When hexagonal FeGa3O6 (P-6m2) is calculated with r2SCAN+rVV10, the largest atomic moment is 3.51 μB and the lead of parallel spins over the best other order is -449 meV per magnetic atom.
When tetragonal YBi2SbTe6 (P4/mmm) is calculated with r2SCAN+rVV10, the density is 6.38 g/cm³, the energy above competing phases is 279 meV/atom, the cohesive energy is 3.04 eV/atom and the states at Fermi level is 0.32 per eV per atom.
When monoclinic TiTa3C (Pm) is calculated with r2SCAN, the density is 13.01 g/cm³, the energy above competing phases is 76 meV/atom, the cohesive energy is 7.60 eV/atom and the states at Fermi level is 0.75 per eV per atom.
We ran HSE06 on cubic Sc4C3 (I-43d) and found that its calculated least direct gap is 1.01 eV.
We ran PBEsol+DMFT at 600 K with a fixed double counting, paramagnetic on tetragonal Ca5NiPd2N2 (P4/mmm) (double counting: fixed, bands: pbesol, kelvin: 600) and found that its paramagnet's gap by DMFT is 0.0 eV, its mass enhancement by DMFT is 4.85, its electronic heat capacity coefficient γ by DMFT, per formula unit is 72.9 mJ/(mol K²), its paramagnet's largest lasting local moment along one axis by DMFT is 0.73 μB and its largest instantaneous local moment along one axis by DMFT is 1.07 μB.
When a (111)-oriented surface of β-Mn-type Mo3Al2C is calculated with r2SCAN, the surface energy is 2.3 J/m2.
We ran r2SCAN+U+rVV10 on monoclinic MnWO3(SeO4) (P21/c) and found that its formation energy is -1.6 eV/atom.
When tetragonal ZrAuTl (P4/nmm) is calculated with r2SCAN, the magnetic moment is 0.0 μB/atom.
When tetragonal CoF3 (I41/a) is calculated with r2SCAN+U, the largest atomic moment is 3.11 μB, the magnetisation is 0.00 T and the lead of parallel spins over the best other order is -95 meV per magnetic atom. As measured, CoF3 (rhombohedral VF3 type, R-3c) has an ordered moment of 4.4 μB (for Co, neutron diffraction).
We ran PBEsol on Ti3RePt (I4mm) and found that its formation energy is -0.6 eV/atom.
When FeNi2Ge3 (Pnma) (double counting: fixed, bands: r2scan, kelvin: 600) is calculated with r2SCAN+DMFT at 600 K with a fixed double counting, paramagnetic, the paramagnet's gap by DMFT is 0.0 eV, the paramagnet's largest lasting local moment along one axis by DMFT is 1.03 μB and the largest instantaneous local moment along one axis by DMFT is 1.93 μB.
When RbKS2 (P-62m) is calculated with r2SCAN+rVV10, the density is 2.45 g/cm³, the energy above competing phases is 22 meV/atom and the cohesive energy is 3.07 eV/atom.